Calculated properties

Task: estimate the HSE06 hybrid DFT result for rhombohedral Sn₂TiS₃Se₃ (#146).
Answer: calculated Eg (direct) 1.289 eV